DFT results

Compound & Space group & System & Theory & Remark & ¹H principal hyperfine coupling constant (smallest in magnitude) [MHz] & ¹H principal hyperfine coupling constant (intermediate in magnitude) [MHz] & ¹H HFC Azz (principal value of largest magnitude) [MHz] \\
\hline
θ-aluminum(III) oxide & C2/m, no. 12 & F_O-Hᵢ, charge -1, spin 1/2, on the O site with 3 Al at a mean 1.83 Å, about C1 symmetry, nucleus: H with 2 Al at 1.65 to 1.66 Å, part of the defect, 2.86 Å from the atom with the most spin & HSE & this charge is never the stable one & 6.23 & 6.75 & 19.3 \\